Calculated properties

| Crystal | Symmetry | System | Method | Remark | Result |
|---|---|---|---|---|---|
| Zr₂NiAl₈ | P4/mmm | - | DFT-PBEsol | - | density of states within about 0.4 eV of the Fermi level 0.393 states/eV per atom |
| BaSr₂Mg₃O₆ | C2 | - | DFT (r2SCAN) | - | bulk modulus 90 GPa |
| zero-dimensional perovskite Cs₄PbBr₆ | R-3c | In incorporated on the Pb sublattice, 1 in 4 | DFT (LDA) | doubtful: it includes the strain energy of another functional's geometry | substitution energy 0.70 eV |
| Cs₃RbCd₂Pb₂ | Pm | - | DFT-PBEsol | - | energy of mixing from Cs2CdPb and Rb2CdPb in the Cmcm structure 1.422 meV/atom |
| Li2PdBr6 | P-31m | neutral Li interstitial, 27-atom cell | DFT (LDA) | - | net spin moment of the cell 0.998 μB; largest spin moment on one atom 0.132 μB |
| Mg₂GeO₄(001) | Fddd | 13.5 Å film | hybrid DFT (HSE06) | - | electron affinity 3.14 eV |
| Mg₂TiO₄ | Pbam | vanadium incorporated on the Ti sublattice, 1 in 4 | r²SCAN+D3(BJ) | - | substitution energy 2.28 eV |
| Ca₂PdNi₃As₄ | P-4m2 | In incorporated on the Pd sublattice, 1 in 4 | DFT (r2SCAN) | - | density of states within about 0.4 eV of the Fermi level 0.448 states/eV per atom |
| ZnMoF₆ | C2/m | two-dimensional (2D) nanosheet, 1 layer | DFT (r2SCAN) | - | electron affinity 6.00 eV |
| Co₂NiCu₂ | I4mm | - | MACE-MPA-0 (machine-learned potential) | - | energy of formation 0.11 eV/atom |
| In₂AlBSb₄(010) | Cm | 8.6 Å film | hybrid DFT (HSE06) | - | calculated smallest direct gap 1.140 eV |
| WNi₃Zn₂ | P4/mmm | - | DFT-PBEsol | - | lowest optical phonon at the zone centre (negative if imaginary) 95.58 cm⁻¹ |
| Ca₂AgO₆I | R3 | neutral Ca vacancy (site 2 of 2), 30-atom cell | LC-ωPBE | doubtful | calculated widest gap near the Fermi level 3.742 eV |
| GeSi₁₁ | C222 | - | CAM-B3LYP | - | calculated widest gap near the Fermi level 4.072 eV; calculated gap between filled and empty levels 4.072 eV |
| In₄PAsSb₂ | I-42m | neutral native P interstitial, 32-atom cell, from the pure elements | DFT-PBEsol | doubtful: it includes the strain energy of another functional's geometry | defect formation energy 1.95 eV |
| Ni₂Ge | P6₃/mmc | Pt incorporated on the Ni sublattice (14-fold site), 1 in 24 | MS-B86bl | - | density of states within about 0.4 eV of the Fermi level 0.560 states/eV per atom |
| CsYLuBr₇ | Amm2 | - | DFT (r2SCAN) | - | volume 35.6 Å³/atom |
| Mg₃PtGa₃Ge₂ | P-62m | - | PET-OMat-S (machine-learned potential) | - | shear modulus (Hill average) 21.92 GPa; Young's modulus (Hill average) 59.14 GPa; elastic constant C11 91.94 GPa; elastic constant C12 51.82 GPa; elastic constant C13 47.42 GPa; elastic constant C33 112.1 GPa |
| Nb₄Mo | I4/m | - | DFT-PBEsol | - | elastic constant C33 300.7 GPa; elastic constant C44 24.95 GPa; Poisson's ratio (Hill average) 0.404; longitudinal speed of sound in a polycrystal 5.256 km/s; transverse speed of sound in a polycrystal 2.106 km/s; elastic Debye temperature 276.2 K |
| Ca₂Au₃Ag | Fmmm | - | DFT (r2SCAN) | - | density of states within about 0.4 eV of the Fermi level 0.331 states/eV per atom |
| Sr₄Mg₃(101) | I4/mmm | 8.1 Å film | vdW-DF3-opt2 | - | work function 2.78 eV |
| VMo3Ge5Si3 | Pm | Sb substituting for Ge (site 1 of 5), 1 in 10 | hybrid DFT (HSE06) | - | density of states within about 0.4 eV of the Fermi level 0.155 states/eV per atom |
| TaMo2S3Se3 | Cm | sheet, 1 layer | HISS | - | calculated band gap 0.00 eV |
| Ba₂Pd₄GaSb₃ | P-4m2 | - | MVS | - | density of states within about 0.4 eV of the Fermi level 0.518 states/eV per atom |